Calculated properties

hexagonal AlTa$_2$C in P6$_3$/mmc, Ca diffusing by the vacancy mechanism, starting from Ca on Al's site and a vacancy of Al, whose lowest pair has Ca moved to Ta's site by r²SCAN -> local magnetic moment on Ca in the most stable configuration 0 μB, ΔV$_{rel}$ (ground state) 10.5 Å^3, nearest calcium-carbon separation in the lowest-energy state 2.43 Å, nearest calcium-aluminum separation in the lowest-energy state 2.82 Å, nearest calcium-tantalum separation in the lowest-energy state 2.92 Å